Simulation summary

formula & symmetry & theory & minimum manganese–ruthenium bond distance d_min [Å] & minimum vanadium–ruthenium bond distance d_min [Å] & Mn–Mn nearest-neighbor distance [Å] \\
\hline
rhombohedral V2Mn3Ru3 & R3m & r2SCAN & 2.56 & 2.57 & 2.58 \\